Cs2NiPu3O12 (space group R-3m) was studied in DFT-r2SCAN, where its absolute value of the spin moment μS at the Ni site (SOC included) equals 1.52 μ_B and its net spin moment with SOC equals 5.82 μB per formula unit.